TASK predicts that zinc-blende Si0.5Ge0.5 has a calculated min. direct gap of 2.841 eV.
AM05 predicts that Ga3Al4PAs6 (space group Cm) (-1% biaxial strain in the (100) plane) has a calculated min. direct gap of 1.335 eV.